Computed values

With PBEsol, we obtain for PdNi (space group R-3m) a net magnetization of 0.49 μB/atom.
Experimentally, unstrained MnF2 (rutile, P42/mnm) has an ordered moment of 5 μB (for Mn). Calculations on MnF2 (space group P42/mnm) (on the lattice of NiF2) with PBE+U yield a largest atomic spin magnetic moment of 4.635 Bohr magnetons.
Calculations on HgMnTe2 (space group P-3m1) with PET-OMat-S (machine-learned potential) yield a single-crystal elastic constant C44 of 1.35 GPa and an isotropic Poisson ratio (VRH) of 0.297.
With PBE, we obtain for WMo<sub>3</sub>Se<sub>5</sub>Te<sub>3</sub> (space group P3m1) (remark: doubtful: it includes the strain energy of another functional's geometry) an enthalpy of formation of -0.44 eV atom⁻¹.